{"compound": "tetragonal SrPtGa6", "space_group": "P4/mmm", "system": "neutral vacancy on the Pt sublattice, 32-atom supercell", "method": "DFT-r2SCAN", "electronic density of states near the Fermi level (within about 0.4 eV) [states/eV per atom]": 0.280}
{"compound": "orthorhombic TaMoSe4", "space_group": "Pmma", "method": "DFT-PBEsol", "electronic density of states near the Fermi level (within about 0.4 eV) [states/eV per atom]": 0.556}
{"compound": "monoclinic Hf13Re2Te10", "space_group": "C2/m", "system": "intermediate pair", "method": "TM", "electronic density of states near the Fermi level (within about 0.4 eV) [states/eV per atom]": 0.471}
{"compound": "trigonal Ti2W5C3N4", "space_group": "P3m1", "system": "P-for-N substitution (site 2 of 4), dopant: P, 25%", "method": "DFT-r2SCAN", "electronic density of states near the Fermi level (within about 0.4 eV) [states/eV per atom]": 0.360}
{"compound": "tetragonal Ni2ZrGe2", "space_group": "I4/mmm", "method": "BEEF-vdW", "electronic density of states near the Fermi level (within about 0.4 eV) [states/eV per atom]": 0.649}
{"compound": "YScAsSe", "space_group": "R3m", "system": "neutral Y vacancy, 52-atom cell", "method": "mBEEF", "electronic density of states near the Fermi level (within about 0.4 eV) [states/eV per atom]": 0.403}
{"compound": "tetragonal Ba3Nb2S7", "space_group": "I4/mmm", "system": "Sb-for-Nb substitution, 1/4 substitution", "method": "N12", "electronic density of states near the Fermi level (within about 0.4 eV) [states/eV per atom]": 0.319}
{"compound": "Magnéli phase Ti8O15", "method": "AM05+SOC", "electronic density of states near the Fermi level (within about 0.4 eV) [states/eV per atom]": 0.514, "maximum local spin moment [μB]": 0.323, "largest orbital moment magnitude on any atom [μB]": 0.005}
{"compound": "orthorhombic BaPt2CuAu2", "space_group": "Cccm", "method": "DFT-r2SCAN", "electronic density of states near the Fermi level (within about 0.4 eV) [states/eV per atom]": 0.360, "G_Hill [GPa]": 40.65, "Young's modulus (Voigt–Reuss–Hill average) [GPa]": 109.2, "ΔH_mix relative to BaPt2Au3 (P6/mmm) and BaPt2Cu3 (P6/mmm) [meV/atom]": -13.03, "ν (Hill average)": 0.344, "vL (polycrystal) [km/s]": 3.533}
{"compound": "tetragonal MnFe2ZnN", "space_group": "P4/mmm", "method": "DFT-PBEsol", "electronic density of states near the Fermi level (within about 0.4 eV) [states/eV per atom]": 0.879, "spin polarisation in the vicinity of the Fermi level [%]": -14.13, "maximum local spin moment [μB]": 1.326}
{"compound": "orthorhombic Y4Zn3Al", "space_group": "Pmmm", "system": "Hf-for-Y substitution (next to 2 Al and 6 Zn), 1/16 substitution", "method": "DFT-PBEsol", "electronic density of states near the Fermi level (within about 0.4 eV) [states/eV per atom]": 0.777}
{"compound": "tetragonal Hf3Au4", "space_group": "I4/mmm", "method": "DFT-r2SCAN", "electronic density of states near the Fermi level (within about 0.4 eV) [states/eV per atom]": 0.389}
{"compound": "tetragonal AgAu2InSb2", "space_group": "P-4m2", "method": "DFT-HSE06", "electronic density of states near the Fermi level (within about 0.4 eV) [states/eV per atom]": 0.303}
{"compound": "tetragonal SrScSb", "space_group": "P4/nmm", "system": "neutral vacancy on the Sr sublattice, 24-atom supercell", "method": "DFT-PBEsol", "electronic density of states near the Fermi level (within about 0.4 eV) [states/eV per atom]": 1.162}
{"compound": "trigonal Ba6Pt2Au", "space_group": "P-31m", "system": "neutral vacancy on the Ba sublattice, 27-atom supercell", "method": "r2SCAN+D3(BJ)", "remark": "doubtful", "electronic density of states near the Fermi level (within about 0.4 eV) [states/eV per atom]": 0.612}
{"compound": "L12 UPb3", "method": "PBEsol+SOC", "remark": "not the ground state; doubtful", "electronic density of states near the Fermi level (within about 0.4 eV) [states/eV per atom]": 1.554, "maximum local spin moment [μB]": 1.672, "largest orbital moment magnitude on any atom [μB]": 2.913, "measured": "ordered moment = 1.7 μB (AuCu3 type, for U, neutron diffraction or Mössbauer)"}
{"compound": "trigonal Pt2Al3", "space_group": "P-3m1", "system": "As-for-Pt substitution, 1/18 substitution", "method": "DFT-PBEsol", "electronic density of states near the Fermi level (within about 0.4 eV) [states/eV per atom]": 0.232}
{"compound": "V4Pt5Pd", "space_group": "P4/mmm", "system": "Ir substituting for Pt (site 3 of 3), 10% Ir", "method": "DFT-PBEsol", "electronic density of states near the Fermi level (within about 0.4 eV) [states/eV per atom]": 0.813}
{"compound": "tetragonal NiCoAl5", "space_group": "P4/mmm", "method": "DFT-HSE06", "electronic density of states near the Fermi level (within about 0.4 eV) [states/eV per atom]": 0.207}
{"compound": "cubic MgPtCuIn", "space_group": "F-43m", "system": "Pd-for-Cu substitution, 1/8 substitution", "method": "MS-B86bl", "electronic density of states near the Fermi level (within about 0.4 eV) [states/eV per atom]": 0.311}
{"compound": "rutile-type IrO2", "system": "Cd-for-Ir substitution, 1/8 substitution", "method": "OFR2", "electronic density of states near the Fermi level (within about 0.4 eV) [states/eV per atom]": 0.537}
{"compound": "monoclinic Hf6TiC5N2", "space_group": "Cm", "method": "N12", "remark": "doubtful: the average over energy may be far from the value at the Fermi level itself, and can even change the other way", "electronic density of states near the Fermi level (within about 0.4 eV) [states/eV per atom]": 0.199}
{"compound": "rhombohedral ScIr2Ga4", "space_group": "R-3m", "system": "Sn-for-Ga substitution (10-fold site), 1/16 substitution", "method": "DFT-HSE06", "electronic density of states near the Fermi level (within about 0.4 eV) [states/eV per atom]": 0.345}
{"compound": "trigonal ordered Sc4.5Al1.5N", "space_group": "P-3m1", "method": "AM05", "electronic density of states near the Fermi level (within about 0.4 eV) [states/eV per atom]": 0.771}